{"compound": "amorphous InGaZnO4 of low density (4.75 g/cm³)", "system": "H atom (neighbours Ga at 1.64 Å (which has 3 O), Zn at 1.75 Å (3 O); nearest O at 2.87 and 2.92 Å) at an O vacancy holding one H (charge 0; as H on metal; the missing O was bonded to 1 In, 1 Ga and 1 Zn; nearest metals Zn at 1.7 Å, Ga at 1.9 Å, In at 2.8 Å, Ga at 3.2 Å and Zn at 3.7 Å)", "method": "LAK on r2SCAN geometries", "remark": "not checked against measurements; a learned potential made the glass; it may ionize in a larger cell; this form is never the stable one in HSE06", "one-third of the trace of the ¹H hyperfine tensor [MHz]": 25.2, "smallest-magnitude principal value of the ¹H hyperfine tensor [MHz]": 20.9, "¹H hyperfine coupling tensor principal component (intermediate in magnitude) [MHz]": 22.4, "A_max(¹H) (hyperfine principal value of largest magnitude) [MHz]": 32.5}